Benchmark for Be12Pt (I4/mmm)

### Lattice constant a
| source | value | notes |
|---|---|---|
| measured | 7.237 Å | ThMn12 type |
| PBE | 7.244 Å | calculated |

### Density
| source | value | notes |
|---|---|---|
| measured | 4.521 g/cm³ | X-ray density |
| PBE | 4.587 g/cm³ | calculated |
| r2SCAN+rVV10 | 4.62 g/cm³ | calculated |
| r2SCAN | 4.61 g/cm³ | calculated |

### Lattice constant c
| source | value | notes |
|---|---|---|
| measured | 4.252 Å | ThMn12 type |
| PBE | 4.184 Å | calculated |